r2SCAN+rVV10 run on BiSbS3 in Pnma, (103) surface, ending in S (out of BiSbS) over Sb, BiS, S and S, from the bulk band edges finished: ionization energy = 5.58 eV
r2SCAN+rVV10 run on C2H12F6N2O6P2U2 (-111) surface in P-1, top layer H, then HF, from the bulk band edges finished: ionization energy = 4.78 eV
r2SCAN+rVV10 run on NpO2F2 (neptunyl fluoride) in R-3m, (0001) facet, top layer O, then NpF2, from the bulk band edges finished: ionization energy = 8.05 eV
hybrid DFT (HSE06) run on BaCa2MgSi2O8 (0001) surface in P-3, top layer half a plane of BaO2, then Si, from the bulk band edges finished: ionization energy = 6.88 eV
DFT (r2SCAN) run on diamond-cubic germanium (111) surface in Fd-3m, top layer Ge, then Ge, from the bulk band edges finished: ionization energy = 4.84 eV [experiment: ionisation energy = 4.8 eV (single crystal, (111) face, photoelectric threshold)]
hybrid DFT (HSE06) run on BaGa2B2O7 in Cmcm, (100) surface, ending in half a plane of BaO over B, from the bulk band edges finished: ionization energy = 6.87 eV
DFT (r2SCAN) run on HfTi2Ni4Sb4 (101) surface in I-42m, top layer Ni, then TiSb, from the bulk band edges finished: ionization energy = 4.59 eV
hybrid DFT (HSE06) run on CaTi5O11 (110) surface in Pnma, top layer O, then half a plane of Ti, 3 O, Ti, O, CaO2, Ti, half a plane of Ti, O, 2 O, Ti and O, from the bulk band edges finished: ionization energy = 7.87 eV
hybrid DFT (HSE06) run on Sr3Ga2As4 in C2/c, (110) surface, ending in half a plane of Sr over As, from the bulk band edges finished: ionization energy = 3.16 eV
DFT (r2SCAN) run on Gd5Ru2O12 (100) surface in C2/m, top layer 2 Gd, then 2 O, from the bulk band edges finished: ionization energy = 3.38 eV
DFT (r2SCAN) run on cubic double perovskite Ba2CaMoO6 (100) surface, top layer CaMoO4, then O, from the bulk band edges finished: ionization energy = 5.66 eV
DFT (r2SCAN) run on rhombohedral boron carbide (10-11) surface, top layer half a plane of B, then C, from the bulk band edges finished: ionization energy = 6.67 eV